BEEF-vdW predicts that a neutral Sc-site vacancy (site 3 of 4) in Sc₄HfTiO₁₀ (Cm, monoclinic) (48-atom cell) has a M_tot per cell of 2.999 Bohr magnetons and a largest atomic spin magnetic moment of 0.592 Bohr magnetons. GGA-PBEsol predicts that a neutral Sn-site vacancy in Cu₂ZnSnO₄ (C2/m, monoclinic) (32-atom cell) has a M_tot per cell of 4 Bohr magnetons and a largest atomic spin magnetic moment of 0.318 Bohr magnetons.